* [Cr(C$_2$H$_8$N$_2$)(OH)(H$_2$O)$_3$]²⁺ dissolved in water, octahedral, quartet, ligand bound by 2 amine N; ligand, in any protonation state: ethylenediamine: ωB97M-V/SMD//B3LYP-D4 with 12 explicit outer waters summed IAO partial charge of the outer waters 0.35 e
* a-In-Ga-O (cation ratio In:Ga = 2:1), O atom (bonded to 2 In and 2 Ga; 3.32 Å from the defect) at an O vacancy (charge +2; the missing O was bonded to 2 In and 1 Ga; nearest metals Ga at 2.6 Å, In at 2.6 Å, In at 2.8 Å, In at 3.2 Å and In at 3.4 Å): r²SCAN (remark: such values missed their lab check; a learned potential made the glass; includes a lasting rearrangement of the glass) electric quadrupole coupling constant C_Q of the O-17 nucleus -2.18 MHz, η (EFG) 0.44
* OH/NH-terminated β-Si$_3$N$_4$(0001) (6.0 OH/nm², 6.0 NH/nm²), etch step (*N)2Si(OH)2 + H2O(g) + H2O(g) → (*N)Si(OH)3 + *NH + H2O(g) (H2O breaking the Si-N back bond, with a second H2O as the proton's relay; once the site has reacted with 1 H2O; the site also has a dative bond to *NH2), 1.50 nm² supercell: HSE06-D3(BJ)//r2SCAN+rVV10 (remark: r2SCAN+rVV10 missed its lab check on barriers; a better way to the gas may need less; a higher saddle may lie on the way; includes the relief of any strain from the step before; the saddle covers only part of the step; the surface is metastable, as it has a lower form) effective activation energy E$_a$,eff (largest rise from any state to any subsequent state, desorption included) 1.45 eV
* cubic Si (Fd$\bar{3}$m, no. 227), gallium interstitial at the 30° Shockley partial, Burgers vector 1/6⟨112⟩, line along ⟨110⟩, glide plane (111), core structure: glide set, with its core atoms paired along the line, one defect per 15.4 Å of line: dielectric-dependent r2SCAN hybrid on r2SCAN geometries (remark: the same calculation in r2SCAN missed its lab check) defect–dislocation binding energy for q = +1, positive for attraction 1.48 eV
* zinc-blende AlAs (F$\bar{4}$3m, no. 216), point defect O$_{\mathrm{As}}$, spin state with total moment 0 μB for defect charge +1 and 1 μB for defect charge 0: HISS (remark: such values missed their lab check) emission linewidth at 0 K for electron capture by the +1 charge state 0.14 eV, PL FWHM (0 K, hole capture, initial charge 0) 0.29 eV
* a-In-Ga-O (cation ratio In:Ga = 1:2), O atom (bonded to 1 In and 2 Ga; 3.82 Å from the defect) at interstitial H (charge +1; as a hydroxyl; nearest metals Ga at 2.4 Å, In at 2.6 Å, In at 2.7 Å, In at 3.0 Å and Ga at 3.1 Å): r²SCAN (remark: such values missed their lab check; a learned potential made the glass) electric quadrupole coupling constant C_Q of the O-17 nucleus 5.12 MHz, η (EFG) 0.47
* the reaction SiH3N(CH3)2* → N(CH3)2* + SiH3* on Si-terminated Mo3Si(110) precovered with 16.3 O per nm², 1.35 nm² cell: optB88-vdW//rev-vdW-DF2 (remark: the same calculation in rev-vdW-DF2 missed its lab check on clean surfaces' barriers; the barrier may be too high, as the path starts above the reactants' lowest state; the surface itself rearranges; counts from the reactant's rearranged layer; the top may be too high, as its layer is in a higher form than the reactant's; the search may have missed a lower arrangement of the layer; may include a further rebuilding of the surface; it binds differently on the clean surface) TS energy shift, covered minus clean surface, gas-referenced 0.54 eV
* reaction Ir(hfac)(CO)2(g) + 1/2 SiH(CH3)3(g) → Ir(s) + 1/2 Si(CH3)3(OC(CF3)(CHC(CF3)(O)))(g) + 1/2 Hhfac(g) + 2 CO(g), Hhfac: hexafluoroacetylacetone (enol), hfac: hexafluoroacetylacetonate: r2SCAN+rVV10//rev-vdW-DF2 (remark: this method missed its lab check, putting depositions too far uphill) electronic energy of reaction 0.89 eV, reaction free energy ΔG(T = 200 °C, p$_i$ = 1 bar for each gas) -0.30 eV, reaction free energy ΔG(T = 300 °C, p$_i$ = 1 bar for each gas) -0.54 eV, reaction free energy ΔG(T = 400 °C, p$_i$ = 1 bar for each gas) -0.77 eV
* hydroxylated α-cristobalite SiO$_2$(101) (single silanols, 4.9 OH/nm²), band of the Si-O stretch of OH bonded to Si (mixed with the bend of CH bonded to two C and Hf; the lower in wavenumber of 2 such; 2 modes per cell) at the reacting site after the step O-H* + HfCp(NMe2)3 → O-Hf(C5H5)(NMe2)2* + HNMe2, 1.6 nm² supercell: rev-vdW-DF2 (remark: not checked against measurements; the product may have lower forms) absolute IR intensity A per cell (E-field perpendicular to the surface) 54 km/mol
* intermediate of the gas-phase ligand exchange MoHCp(CO)3 + AlCl3 → MoHCl(CO)3 + AlCpCl2, S = 0, new bonds formed and old bonds not yet broken: r2SCAN-D4//ωB97X-D3(BJ) (remark: not checked against measurements) enthalpy change from the free reactants at 298 K 10.4 kJ/mol
* hexagonal TiB$_2$ (P6/mmm, no. 191), Mn solute, chemical potentials bounded by the elemental phases or spontaneous vacancy formation, competing compounds not considered: optB86b-vdW on r2SCAN geometries (remark: the same calculation in r2SCAN missed its lab check; may not be converged with the cell's size; this route is in doubt) equilibrium activation energy for diffusion by the Ti vacancy mechanism, relative to its most stable site (Ti-rich limit) 10.45 eV, equilibrium activation energy for diffusion by the Ti vacancy mechanism, relative to its most stable site (B-rich limit) 7.16 eV
* hexagonal TaN (P$\bar{6}$2m, no. 189), point defect La$_{\mathrm{Ta}}$, lowest-energy inequivalent site: r²SCAN (remark: not checked against measurements; may not be converged with the cell's size) solution energy of La relative to bulk La and bulk Ta 1.98 eV